La3AuGa3Ge2 (P31m), Zn substituting for Au, 1 in 6 | HSE06 (remark: doubtful: it includes the strain energy of another functional's geometry) | substitution energy 0.57 eV
Al3P2Sb (I-4m2), Hg substituting for Al (next to 2 P and 2 Sb), 1 in 15 | r²SCAN-L (remark: doubtful: it includes the strain energy of another functional's geometry) | substitution energy 1.72 eV